Calculated properties

We ran scalar-relativistic ωB97M-V on an isolated pair of neutral Ar and Cd atoms (lowest electronic state found, classical scattering by the repulsive part of the potential, by centre-of-mass energy) (remark: not checked against measurements; the basis may hold a barely bound electron too tightly) and found that its elastic momentum-transfer cross section Q_m at 3000 eV is 0.657 Å².
When Si substituted for Co at the Σ3 (112)[1-10] STGB in cubic fluorite-type CoSi2 (most stable site, 1 antisite per 1.04 nm²) is calculated with DFT-r2SCAN, the shortest Si-Co bond length at the antisite atom is 2.26 Å, the d_min(Si-Si) from the antisite atom is 2.40 Å, the Si-antisite Bader charge is -0.37 e and the Voronoi volume of the Si antisite is 12.2 Å^3.
We ran DFT-HSE06 on a regular C-C bond with added O near the interface of SiO2 on the polar faces of 4H-SiC (model 4) (1.1 Å deep in 4H-SiC, interface 1, Si-face (0001) 4H-SiC/SiO2) (remark: one site in one model; the passivant doesn't stay bonded at the defect; the defect moves or rebonds away from this site; this method missed its lab check) and found that its C-13 Fermi-contact coupling constant of the atom with the highest spin density, charge state +1 is 259.1 MHz.
When (Sc, F)-codoped ZrO2 in the antipolar Pbca structure (12.5% cation and 6.25% anion substitution, respectively) (stress-free, Zr28Sc4O60F4 SQS supercell, one configuration) is calculated with DFT-PBEsol (remark: not checked against measurements), the energy difference from the polar Pca2_1 phase, E − E(Pca2_1) is -8.7 meV per formula unit.